Computed values

SnIr₂Sb₄Te (space group No. 58), (001) face by r2SCAN meta-GGA (remark: may be polar) → surface energy 1.0 J/m²
indium aluminum oxide InAlO₃ (space group No. 62) by HSE06 hybrid DFT → net moment 0.0 μB per atom
Be₇O₆S (space group No. 173) by r²SCAN+rVV10 → volume 8 Å³ per atom
cesium indium antimonide Cs₃InSb₂ (space group No. 72) by r²SCAN+rVV10 → density 4.54 g/cm³, energy above competing phases -3 meV/atom, cohesive energy 2.36 eV/atom
Ti13Si4B22 (space group Pmmm) by DFT (PBEsol) → shear modulus 224 GPa, Young's modulus 510 GPa
bismuth indium sulfide Bi₇InS₁₂ (space group No. 6) by r²SCAN+rVV10 → energy of formation -0.5 eV per atom
cesium thallium bismuth selenide Cs₂TlBiSe₃ (space group No. 2) by r²SCAN+rVV10 → volume 39 Å³ per atom
lanthanum gold telluride La₆AuTe₅ (space group No. 164) by r²SCAN+D4 → bulk modulus 58 GPa